First-principles data

Calculations on the reaction Ru(tmm)(CO)3 → Ru(tmm)(CO)2* + CO (Ru(tmm)(CO)3 = tricarbonyl(trimethylenemethane)ruthenium) on methylated a-SiO2 (SiOCH model) with 2.8 Si-CH3 and 1.4 OH per nm² (1.45 nm² cell) with r2SCAN+rVV10 (remark: one patch of a glass that a learned potential made; the slab may have a lower form) yield a dTS(Ru–O) of the bond formed in the reaction of 2.69 Å, a Ru–C separation at the saddle point for the bond that breaks of 2.66 Å and a TS imaginary frequency (lower bound) of 109 1/cm.